DFT results

crystal; space group; method; calculated min. direct gap [eV]
Hg2Zn5S5Te2; R3m; r2SCANh+SOC; 0.417